Simulation summary

When Au2(O2)F6 (C2221, #20) is calculated with r2SCAN+rVV10 (remark: the magnetic order is undecided), the magnetic moment per atom is 0.03 μB per atom.
We ran r2SCAN+rVV10 on Ag2TiSnO6 (P-1, #2) and found that its magnetic moment per atom is 0.00 μB per atom.
When Ta3MoS8 (Cm, #8) is calculated with r2SCAN+rVV10, the magnetic moment per atom is 0.00 μB per atom.
We ran DFT (r2SCAN) on Ba5Nb5O14 (P2/m) (remark: the magnetic order is undecided) and found that its magnetic moment per atom is 0.02 μB per atom.
We ran r2SCAN+rVV10 on AuIrO4 (R-3m, #166) (remark: the magnetic order is undecided) and found that its magnetic moment per atom is 0.12 μB per atom.
We ran DFT (r2SCAN) on NiCuSi2 (P-42m, #111) and found that its magnetic moment per atom is 0.00 μB per atom.
When MgAlNbWN4 (Pmma, #51) is calculated with DFT (r2SCAN), the magnetic moment per atom is 0.00 μB per atom.
When Ru2IrO7 (P42/mmc, #131) is calculated with r2SCAN+rVV10, the magnetic moment per atom is 0.00 μB per atom.
We ran r2SCAN+U on YTi2O5 (C2/c, #15) and found that its magnetic moment per atom is 0.00 μB per atom.
When CuFeNbO6 (P42nm, #102) is calculated with r2SCAN+U (remark: the magnetic order is undecided), the magnetic moment per atom is 0.00 μB per atom.
When LiMnTe2 (P-3m1) is calculated with DFT (r2SCAN), the magnetic moment per atom is 1.00 μB per atom.
When Sr2ZnO2(SeO4) (Pc) is calculated with DFT (r2SCAN), the magnetic moment per atom is 0.00 μB per atom.
When Ca2Fe2TaN5 (C2, #5) is calculated with DFT (r2SCAN), the magnetic moment per atom is 0.00 μB per atom.
We ran DFT (r2SCAN) on Ta3O4N (C2/m) and found that its magnetic moment per atom is 0.00 μB per atom.
When NaMn3CrSe5 (Ama2, #40) is calculated with hybrid DFT (HSE06), the magnetic moment per atom is 0.00 μB per atom.
When LaP2O6F (P-1, #2) is calculated with r2SCAN+rVV10, the magnetic moment per atom is 0.00 μB per atom.
We ran DFT (r2SCAN) on Ba3RhAs3 (Cmcm, #63) (remark: the magnetic order is undecided) and found that its magnetic moment per atom is 0.00 μB per atom.
When Sr4MgAs8O24I2 (P-3, #147) is calculated with r2SCAN+rVV10, the magnetic moment per atom is 0.00 μB per atom.
We ran DFT (r2SCAN) on SrGa2GeN4 (P3121, #152) and found that its magnetic moment per atom is 0.00 μB per atom.
We ran r2SCAN+rVV10 on Sc2Te2Se (Fdd2) and found that its magnetic moment per atom is 0.00 μB per atom.
We ran DFT (r2SCAN) on Ti3CrMn2C (Fd-3m, #227) and found that its magnetic moment per atom is 0.34 μB per atom.
We ran DFT (r2SCAN) on Cu2ZrGeO6 (P-1, #2) and found that its magnetic moment per atom is 0.00 μB per atom.
We ran DFT (r2SCAN) on Mn4ZnGa (P3m1) (remark: the magnetic order is undecided) and found that its magnetic moment per atom is 1.22 μB per atom.
We ran DFT (r2SCAN) on SrSn2O5 (C2/c, #15) and found that its magnetic moment per atom is 0.00 μB per atom.
When Pd2Al3O7 (P3, #143) is calculated with DFT (r2SCAN) (remark: the magnetic order is undecided), the magnetic moment per atom is 0.01 μB per atom.
We ran r2SCAN+rVV10 on MgSb2SiTe6 (P-1, #2) and found that its magnetic moment per atom is 0.00 μB per atom.
When Ti5W3In2 (Pmmm, #47) is calculated with DFT (r2SCAN) (remark: the magnetic order is undecided), the magnetic moment per atom is 0.05 μB per atom.
We ran DFT (r2SCAN) on ScTaFe4Al2 (P4/mmm, #123) and found that its magnetic moment per atom is 0.00 μB per atom.
When MgAl6Nb6O18 (R-3) is calculated with DFT (r2SCAN), the magnetic moment per atom is 0.00 μB per atom.
When WMo2N (P21/m, #11) is calculated with DFT (r2SCAN), the magnetic moment per atom is 0.00 μB per atom.
We ran DFT (r2SCAN) on Mo3Mn (P4/mmm, #123) and found that its magnetic moment per atom is 0.47 μB per atom.
We ran DFT (r2SCAN) on HfTa2W4 (R3, #146) and found that its magnetic moment per atom is 0.00 μB per atom.